Compound, System, Method, Remark, Result
Si40O40N18C10H14 model of amorphous SiOCN with 11 at.% hydrogen, "one NO molecule, at one cell's bottleneck, in a ring of 7 Si, 2 N and 5 O atoms, centred 1.8 Å from the nearest atom of the undisturbed glass, closest contact N to O 2.40 Å", rev-vdW-DF2 on r²SCAN+rVV10 geometries, not checked against measurements; the glass is a bond-switching model; the search can miss sites where the gas takes an electron or reacts, "bottleneck energy of the easiest permeation path through the glass, relative to the permeant in vacuum 1.72 eV; migration barrier from the lowest-energy site to the highest saddle point on the most favorable path through the glass 2.07 eV"
a-SiC:H with 42 at.% H (modeled as Si40C44H60), "one HCl molecule, at one cell's bottleneck, centred 1.55 Å from the nearest atom of the undisturbed glass, closest contact H to H 1.39 Å", r²SCAN+rVV10, "not checked against measurements; the glass is a bond-switching model; for the intact gas, which may also react with the glass", "bottleneck energy of the easiest permeation path through the glass, relative to the permeant in vacuum 1.37 eV; migration barrier from the lowest-energy site to the highest saddle point on the most favorable path through the glass 1.50 eV; ZPE-corrected minus uncorrected permeation barrier 0.06 eV"
hybrid organosilica glass (SiCOH) with CH2 substituted for one in four bridging oxygens (simulation cell Si32C16O48H32), "one Xe atom, at one cell's bottleneck, in a ring of 8 Si, 2 C and 6 O atoms, centred 1.61 Å from the nearest atom of the undisturbed glass, closest contact Xe to O 2.93 Å", PBE0-D3(BJ) on r²SCAN+rVV10 geometries, not checked against measurements; the glass is a bond-switching model, "bottleneck energy of the easiest permeation path through the glass, relative to the permeant in vacuum 1.37 eV; migration barrier from the lowest-energy site to the highest saddle point on the most favorable path through the glass 1.62 eV"
Si4O5N2 in the amorphous state, "one HCl molecule, at one cell's bottleneck, in a ring of 8 Si, 4 N and 4 O atoms, centred 1.86 Å from the nearest atom of the undisturbed glass, closest contact H to O 2.03 Å", r²SCAN on r²SCAN+rVV10 geometries, "not checked against measurements; a learned potential made the glass; for the intact gas, which may also react with the glass", "bottleneck energy of the easiest permeation path through the glass, relative to the permeant in vacuum 3.15 eV; migration barrier from the lowest-energy site to the highest saddle point on the most favorable path through the glass 3.12 eV"
densified amorphous SiO2, "one triplet O2 molecule, at one cell's bottleneck, in a ring of 8 Si and 8 O atoms, centred 1.65 Å from the nearest atom of the undisturbed glass, closest contact O to O 2.43 Å", r²SCAN+rVV10, not checked against measurements; the glass is a bond-switching model; the search can miss sites where the gas takes an electron or reacts, "bottleneck energy of the easiest permeation path through the glass, relative to the permeant in vacuum 1.26 eV; migration barrier from the lowest-energy site to the highest saddle point on the most favorable path through the glass 1.51 eV; ZPE-corrected minus uncorrected permeation barrier 0.06 eV"
"phosphosilicate glass (P/Si molar ratio 0.125, simulated as Si32P4O74)", "one He atom, at one cell's bottleneck, in a ring of 9 Si, 1 P and 10 O atoms, centred 2.21 Å from the nearest atom of the undisturbed glass, closest contact He to O 2.41 Å", r²SCAN+rVV10, not checked against measurements; the glass is a bond-switching model, "bottleneck energy of the easiest permeation path through the glass, relative to the permeant in vacuum 0.17 eV; migration barrier from the lowest-energy site to the highest saddle point on the most favorable path through the glass 0.22 eV; ZPE-corrected minus uncorrected permeation barrier 0.04 eV"
hydrogenated amorphous silicon carbonitride (SiCN:H) with 21% H (modelled as Si46N32C26H28), "one NH3 molecule, at one cell's bottleneck, in a ring of 8 Si, 3 C and 5 N atoms, centred 1.33 Å from the nearest atom of the undisturbed glass, closest contact H to H 1.70 Å", r²SCAN on r²SCAN+rVV10 geometries, "not checked against measurements; the glass is a bond-switching model; bonds of the glass change; for the intact gas, which may also react with the glass; counted from a lower form of the glass; a lower path may be missing", "bottleneck energy of the easiest permeation path through the glass, relative to the permeant in vacuum 2.89 eV; migration barrier from the lowest-energy site to the highest saddle point on the most favorable path through the glass 3.50 eV"
TiO2 in the amorphous state, "one H2 molecule, at one cell's bottleneck, in a ring of 5 Ti and 5 O atoms, centred 1.83 Å from the nearest atom of the undisturbed glass, closest contact H to O 1.97 Å", r²SCAN+rVV10, "not checked against measurements; a learned potential made the glass; for the intact gas, which may also react with the glass", "bottleneck energy of the easiest permeation path through the glass, relative to the permeant in vacuum 1.56 eV; migration barrier from the lowest-energy site to the highest saddle point on the most favorable path through the glass 1.37 eV; ZPE-corrected minus uncorrected permeation barrier 0.19 eV"
porous OSG (SiCOH) with CH3/Si = 2/3 (Si27C18O45H54 cell), "one H2 molecule, at one cell's bottleneck, centred 2.56 Å from the nearest atom of the undisturbed glass, closest contact H to H 2.64 Å", PBE0-D3(BJ) on r²SCAN+rVV10 geometries, not checked against measurements; the glass is a bond-switching model, "bottleneck energy of the easiest permeation path through the glass, relative to the permeant in vacuum -0.08 eV; migration barrier from the lowest-energy site to the highest saddle point on the most favorable path through the glass 0.03 eV"
amorphous SiCN:H dielectric whose H atomic fraction is 39% (represented by Si36N22C28H54), one Ar atom, r²SCAN on r²SCAN+rVV10 geometries, "not checked against measurements; the glass is a bond-switching model; in some cells the top is approximate, as no saddle converged", "activation energy for permeation, from the gas phase to the top of the easiest path through the glass (median of 5 cells) 0.82 eV; 5-cell median of the bottleneck energy on the easiest diffusion path through the glass, relative to the most stable site 0.76 eV"
borophosphosilicate glass with three B and two P to 14 Si (modelled as Si28B6P4O75), "one Ne atom, at one cell's bottleneck, in a ring of 5 Si, 1 B, 1 P and 7 O atoms, centred 2.04 Å from the nearest atom of the undisturbed glass, closest contact Ne to O 2.45 Å", r²SCAN on r²SCAN+rVV10 geometries, "not checked against measurements; the glass is a bond-switching model; the top is approximate, as no saddle converged", "bottleneck energy of the easiest permeation path through the glass, relative to the permeant in vacuum 0.33 eV; migration barrier from the lowest-energy site to the highest saddle point on the most favorable path through the glass 0.39 eV"
a-SiN:H with 20 at.% H (Si44N62H26 model), "one H2O molecule, at one cell's bottleneck, in a ring of 9 Si and 9 N atoms, centred 1.7 Å from the nearest atom of the undisturbed glass, closest contact H to H 1.36 Å", rev-vdW-DF2 on r²SCAN+rVV10 geometries, "not checked against measurements; the glass is a bond-switching model; for the intact gas, which may also react with the glass", "bottleneck energy of the easiest permeation path through the glass, relative to the permeant in vacuum 0.50 eV; migration barrier from the lowest-energy site to the highest saddle point on the most favorable path through the glass 1.15 eV"